Computed values

CsMg₄P₃ in P4/mmm, No. 123 was studied in PBEsol, where its lowest zone-centre optic mode frequency (negative when imaginary) equals 40.86 cm^-1, its relative permittivity εr (electronic contribution, averaged over directions) equals 6.786, its isotropic average of the lattice thermal conductivity tensor at 300 K equals 2.762 W/(m·K), its lattice thermal conductivity κ⊥ (normal to c) at 300 K equals 3.677 W/(m·K), its lattice thermal conductivity in the c direction at 300 K equals 0.932 W/(m·K) and its isotopically pure lattice thermal conductivity κ_pure at 300 K, averaged over x, y and z equals 2.810 W/(m·K).
Within PBEsol, BaCaAlAu₂ in I4̄m2, No. 119 is found to have a lowest zone-centre optic mode frequency (negative when imaginary) of 32.13 cm^-1.
InGaPAs in P3m1, No. 156 (+1.6% (101̄0) biaxial strain, out-of-plane dimension fixed) was studied in PET-OMAD-S (machine-learned potential), where its lowest zone-centre optic mode frequency (negative when imaginary) equals 32.63 cm^-1.
Mo₂Si₃C₅ in R3m, No. 160 (uniaxial [0001] strain of -1.5%) was studied in r2SCAN, where its lowest zone-centre optic mode frequency (negative when imaginary) equals 78.35 cm^-1.
WMoNi₂ in Pm, No. 6 was studied in MACE-MPA-0 (machine-learned potential), where its lowest zone-centre optic mode frequency (negative when imaginary) equals 93.53 cm^-1.
Within EAM (force field), Pt₂CuAl in P4/mmm, No. 123 (remark: doubtful: it relaxed to a cell whose proportions differ from the given one's by over 8%) is found to have a lowest zone-centre optic mode frequency (negative when imaginary) of 103.2 cm^-1.
Within optPBE-vdW, dipotassium diselenide in P6₃/mmc, No. 194 is found to have a lowest zone-centre optic mode frequency (negative when imaginary) of 43.78 cm^-1.
Within PET-OMAD-S (machine-learned potential), ZnHgS2 in Pmn21 (+1.5% biaxial strain in the (001) plane, other dimensions held) is found to have a lowest zone-centre optic mode frequency (negative when imaginary) of 22.82 cm^-1.